First-principles data

compound & symmetry & case & method & remark & result \\
\hline
VMoN & Imma & - & r2SCAN+SOC & - & average volume per atom 11.2 Å^3/atom \\
In₃AlP₄ & P3m1 & - & hybrid DFT (HSE06) & - & average volume per atom 24.3 Å^3/atom \\
In₄PBiSb₂ & R3m & - & PET-OMAD-S (machine-learned potential) & - & compression modulus 42 GPa \\
RuPt₂Au & P4/mmm & - & PET-OMAD-S (machine-learned potential) & - & compression modulus 238 GPa \\
SbGaF6 & R-3 & on the lattice of SbAlF6 & hybrid DFT (HSE06) & - & theoretical smallest direct gap 5.402 eV \\
MgIrCuGa & F-43m & - & SG4 & - & average volume per atom 13.9 Å^3/atom \\
MgCd3SeTe3 & R3m & - & DFT (r2SCAN) & without LO-TO splitting & highest phonon wavenumber at q = 0 (without LO–TO splitting) 256 cm⁻¹ \\
ScAgSSe & Cm & -3% biaxial strain in the (010) plane & PBEsol on HSE06 bands+SOC & doubtful & electron mobility averaged over all directions at 300 K 55.41 cm²/(V s); mean mobility of electrons parallel to the strained plane at T = 300 K 48.68 cm²/(V s); μ_e at 300 K (⊥ strained plane) 68.86 cm²/(V s); μ_h (300 K, directional average) 128.5 cm²/(V s); mean mobility of holes parallel to the strained plane at 300 K 94.00 cm²/(V s); μ_h (300 K, perpendicular to the strained plane) 197.5 cm²/(V s) \\
CoPt4Ni & P4/mmm & +0.75% uniaxial strain along [100] & hybrid DFT (HSE06) & - & average volume per atom 14.3 Å^3/atom \\
BaSrAuP & F-43m & - & DFT (PBEsol) & - & electron effective mass m* 0.13 m_0 \\
Si₂STe₂Se & Cm & - & vdW-DF2 & - & average volume per atom 34.9 Å^3/atom \\
Mo8FeW & P-1 & - & hybrid DFT (HSE06) & not the ground state & ΔH_f 0.07 eV atom⁻¹ \\
Hf₂NbPt & Fm-3m & - & DFT (r2SCAN) & - & D_calc 14.62 g/cm3; average nearest-neighbour interatomic distance 2.876 angstrom; a 6.642 angstrom; average of the 8 shortest interatomic distances from the Nb site 2.876 angstrom \\
HfTi₂Zn₃ & P4/mmm & - & hybrid DFT (HSE06) & without LO-TO splitting & highest phonon wavenumber at q = 0 (without LO–TO splitting) 247 cm⁻¹ \\
K₂MgZnAu₂Se₄ & C222 & - & r2SCAN+D3(BJ) & - & average volume per atom 26.0 Å^3/atom \\
HfMo₃S₅Te₃ & P3m1 & - & r2SCAN+D3(BJ) & without LO-TO splitting & highest phonon wavenumber at q = 0 (without LO–TO splitting) 438 cm⁻¹ \\